{"compound": "La3NSe3", "space_group": "P2_1/c, No. 14", "method": "HSE06 hybrid DFT", "computed Eg^dir [eV]": 2.17, "computed band-gap energy (incl. SOC) [eV]": 2.01}
{"compound": "F11Nb2Sr", "space_group": "Ibam, No. 72", "method": "HSE06 hybrid DFT", "size of the largest magnetic moment inside any niobium atomic sphere [Bohr magnetons]": 0.24}